Formula & Space group & Functional & Static dielectric constant & measured \\
\hline
Bi$_2$S$_3$ (bismuth sulphide) & No. 166 & r2SCAN+D4 & 56.0 & Bi2S3 (Pnma): static permittivity = 100 (single crystal) \\
LiLaTiO4 & P4/nmm & r2SCAN & 24.7 & - \\
NaHoTi$_2$O$_6$ & No. 57 & r2SCAN & 51.8 & - \\
macedonite (lead(II) titanate) & - & r2SCAN+rVV10 & 69.5 & static permittivity = 200 (perovskite, approximate value) \\